Simulation summary

At the r2SCAN+U level, Cs2MnP4O12 (P21/c) shows a field gradient Vzz (Mn) of 0.64 ×10²¹ V/m², a field gradient's asymmetry (Mn) of 0.75, a quadrupole coupling size (Mn) of 5.12 MHz and a highest NQR line (Mn) of 1.41 MHz. At the r2SCAN+rVV10 level, monoclinic ordered La₂BiTe₀.₅Se₀.₅ (P2/m, monoclinic) shows a states at the Fermi level of 0.45 per eV per atom. According to DFT-r2SCAN, Ba2Mg6ZnAl (R-3m) has an energy of formation of -0.07 eV per atom. At the r2SCAN+rVV10 level, monoclinic C₁₁H₁₄BrNO₃ (P2₁, monoclinic) shows an electrons per atom (filled shells, C 2p) of 2.7, a band centre from the valence band top (filled shells, C 2p) of -4.68 eV, an electrons per atom (filled shells, H 1s) of 0.7, a band centre from the valence band top (filled shells, H 1s) of -4.93 eV, an electrons per atom (filled shells, O 2p) of 4.6 and a band centre from the valence band top (filled shells, O 2p) of -3.45 eV.